Simulation summary

Au3ZnSb2 (I4/mmm); DFT-r2SCAN; interband part of Im ε(ω) at a photon energy of 0.5 eV 95; interband part of Im ε(ω) at a photon energy of 0.75 eV 48; interband part of Im ε(ω) at a photon energy of 1 eV 34; interband part of Im ε(ω) at a photon energy of 1.25 eV 31; interband part of Im ε(ω) at a photon energy of 1.5 eV 31; interband part of Im ε(ω) at a photon energy of 2 eV 16